{"compound": "diamond cubic silicon", "space_group": "Fd-3m", "system": "B_{i}, charge 0, spin 1/2, about Cs symmetry, nucleus: Si with 4 Si at 2.35 to 2.36 Å, 5.61 Å from the atom with the most spin, mean of 2 alike", "method": "PBEsol on HSE06 geometries", "remark": "this charge is never the stable one", "site spin magnetisation (Voronoi-cell integration) [electrons]": 0.020}